DFT results

crystal	space group	experiment	functional	electronic permittivity by r2SCAN
delafossite CuO2Y	R-3m	-	DFT-r2SCAN	4.63
K2VF7	Cmme	-	DFT-r2SCAN	2.27
SrAl2Te4	I422	-	DFT-r2SCAN	6.60
6R-PbI2	R-3m	PbI2 (P-3m1): electronic permittivity 6.1 (in the basal plane, infrared reflectivity)	DFT-r2SCAN	5.50
anatase O2Ti	-	electronic permittivity 6.25 (anatase, at 600 nm)	DFT-r2SCAN	6.01
Zn2GeSiSb4	I-4	-	DFT-r2SCAN	16.03
Ge2Li2O5	Ccc2	-	DFT-r2SCAN	2.74
Ac2Th2O6Te	I4/mmm	-	DFT-r2SCAN	5.21
CsNa2BAs2	I4/mmm	-	DFT-r2SCAN	4.76
Na3SbS3	R3m	-	DFT-r2SCAN	3.85
MgGeN2	I-42d	-	DFT-r2SCAN	4.71
CaCH	C2/m	-	DFT-r2SCAN	3.75